- Fe2GeO4 [Fd-3m]: DFT-r2SCAN (remark: doubtful: it includes the strain energy of another functional's geometry) energy of formation -1.58 eV/atom
- monoclinic BiSb3SeTe5 [Cm], substitutional I impurity at the Se site (ISe), 1/4 substitution: PBE+D3 (remark: doubtful: it includes the strain energy of another functional's geometry) substitution energy 0.46 eV
- LaAgO2 [R-3m], (11-20) surface, 5.7 Å film: DFT-PBEsol mean distance to the nearest neighbour 2.078 Å, distance between the film's outermost nuclei 3.603 Å, shortest distance between two atoms 2.005 Å
- tetragonal YScInN3 [I4mm], substitutional Al impurity at the Sc site (AlSc), 1/5 substitution: DFT-PBE theoretical widest gap near the Fermi level 1.085 eV, theoretical gap between filled and empty levels 1.085 eV
- monoclinic Ni2Al5 [C2/m]: DFT-PBEsol lattice constant a 9.045 Å, lattice constant b 3.864 Å, lattice constant c 5.613 Å, density 4.343 g/cm³, mean distance to the nearest neighbour 2.473 Å, β of the conventional cell 100.4 °
- TiBr3, Pb substituting for Ti in a sheet, 1 in 8: DFT-PBEsol lattice constant a 6.459 Å, height between the outermost atoms 3.127 Å, mean distance from the doped site to its 6 nearest neighbours 2.922 Å, change in area per atom 6.705 %
- rhombohedral CrCo3Si4 [R3], neutral vacant Co site (VCo), periodic cell with 32 atoms: DFT-PBEsol (remark: doubtful) net spin moment of the cell 2.342 μB
- tetragonal Y4MgZnSe8 [I-4m2], substitutional Sb impurity at the Se site (SbSe) (next to 1 Mg and 3 Y), 1/16 substitution: DFT-PBE (remark: doubtful) net spin moment of the cell 0.246 μB, largest spin moment on one atom 0.062 μB
- trigonal AuCu3Sn4 [P-3m1]: DFT-r2SCAN energy of formation -0.03 eV/atom
- monoclinic Hf2ZrSnO8 [Pm]: DFT-PBE mean electron mass 0.46 m_e
- tetragonal RhCu2(001) surface [I4/mmm], thickness t = 10.9 Å: PW91 theoretical band gap 0.00 eV
- orthorhombic CoPt2Ni [Pmmm]: MACE-MPA-0 (machine-learned potential) volume 13.5 Å³/atom
- CsI (cesium iodide), slab cut parallel to the (110) plane, roughly 11 Å in thickness, outermost Cs sites occupied by Tl: DFT (LDA) electron affinity 3.38 eV
- rhombohedral ordered In0.5Al1.5O3 [R3], substitutional Pb impurity at the In site (PbIn), 1/4 substitution: DFT (LDA) (remark: doubtful: it includes the strain energy of another functional's geometry) substitution energy 2.93 eV
- ScTaO4 [Pc], neutral Ta vacancy, 24-atom cell: DFT-PBEsol net spin moment of the cell 3 μB, largest spin moment on one atom 0.538 μB
- trigonal Ni9Al2Ge(0001) surface [P-3m1], thickness t = 18.3 Å: DFT-PBEsol mean distance to the nearest neighbour 2.463 Å, distance between the film's outermost nuclei 16.41 Å, shortest distance between two atoms 2.445 Å